Simulation summary

| Crystal | System | Method | Remark | Result |
|---|---|---|---|---|
| Si0.5Ge0.5(100)-(2×1), with one F on each dimer atom | etch step (*Ge)(*GeF)(*Si)SiF + HF(g) → (*GeF)(*Si)SiF2 + *GeH (HF breaking the Si-Ge back bond), at the Si that starts bonded to F at 1.59, Si at 2.35, Ge at 2.39 and Ge at 2.47 Å, whose 2.39 Å bond breaks, 1.22 nm² cell | RPBE//r2SCAN+rVV10 | not checked against measurements; one random arrangement of the alloy | adsorption energy before reaction (negative if bound) -0.14 eV; reaction energy (from the separated reactants to the product) -0.07 eV |
| bare Ru(0001) surface | bis(cyclopentadienyl)ruthenium adsorbed on a full inhibitor layer of (dimethylamino)trimethylsilane (bound by SiMe3(NMe2) → SiC5H14N* + ½ H2; 1.9 per nm²), simulation cell cross-section 1.57 nm² | transition-state theory on r2SCAN+rVV10 | not checked against measurements; with estimated vibrations | Arrhenius activation energy of molecular desorption (250 °C) 0.44 eV; log10 of the prefactor of molecular desorption in s⁻¹ (250 °C) 16.3; log10 of the rate constant of molecular desorption in s⁻¹ (150 °C) 11.0; log10 of the rate constant of molecular desorption in s⁻¹ (250 °C) 12.0; log10 of the rate constant of molecular desorption in s⁻¹ (350 °C) 12.7 |